NbPS [Immm, #71], under uniaxial strain of +1% in the [100] direction by MACE-MPA-0 (machine-learned potential) => total energy per atom referenced to zero strain 0.661 meV/atom, uniaxial stress (tension positive) 1.300 GPa
sphalerite (ZnS), -0.5% isotropic strain within the (111) plane by MS2 => total energy per atom referenced to zero strain 0.667 meV/atom, mean in-plane stress σ∥ (positive = tensile) -0.801 GPa
GeSi₂ [Cm, #8], under uniaxial strain of -2% in the [010] direction by GGA-PBEsol => total energy per atom referenced to zero strain 4.005 meV/atom, uniaxial stress (tension positive) -3.116 GPa
alpha-SnO [P4/nmm, #129], +1.6% isotropic strain within the (001) plane by PBE+D3(BJ) => total energy per atom referenced to zero strain 4.105 meV/atom, mean in-plane stress σ∥ (positive = tensile) 2.493 GPa
In₂GaAlO₆ [P6̄m2, #187], under uniaxial strain of -1.6% in the [0001] direction by GGA-PBE => total energy per atom referenced to zero strain 1.952 meV/atom, uniaxial stress (tension positive) -3.179 GPa
In₄AlP₅ [R3m, #160], under biaxial strain of -3% in the (0001) plane, other dimensions fixed by PET-OMat-S (machine-learned potential) => total energy per atom referenced to zero strain 23.16 meV/atom, mean in-plane stress σ∥ (positive = tensile) -5.229 GPa
Hg3SeTe2 [P3m1], -1.2% uniaxial strain along [0001] by GGA-PBEsol => total energy per atom referenced to zero strain 0.890 meV/atom, uniaxial stress (tension positive) -0.651 GPa
Ru, -1.5% isotropic strain within the (101̄0) plane by EAM (force field) => total energy per atom referenced to zero strain 15.35 meV/atom, mean in-plane stress σ∥ (positive = tensile) -12.93 GPa